Computed values

Q: What does HSE06 hybrid DFT give for rhombohedral ZnTiSb(PO$_{4}$)$_{3}$ (R3c, no. 161)?
A: The calculated minimum vertical gap between the valence and conduction bands is 2.38 eV, the calculated fundamental gap including spin–orbit effects is 2.36 eV and the calculated min. direct gap (incl. SOC) is 2.38 eV.

Task: estimate the r2SCAN+U+rVV10 result for RbMoH2Cl8 (P-1).
Answer: calculated minimum vertical gap between the valence and conduction bands 1.04 eV